{"formula": "rhombohedral CaHf₂N₄Sc", "sg": "R-3m, rhombohedral", "xc": "r2SCAN meta-GGA", "V/N [Å³ per atom]": 12}
{"formula": "Bi2Mg8O11", "sg": "Aem2", "xc": "r2SCAN+U", "V/N [Å³ per atom]": 11}
{"formula": "cubic CoO₁₂Rb₂Te₃", "sg": "P4₃32, cubic", "xc": "r2SCAN+U", "V/N [Å³ per atom]": 14}
{"formula": "KSiF5", "sg": "R3m", "xc": "r2SCAN meta-GGA", "V/N [Å³ per atom]": 18}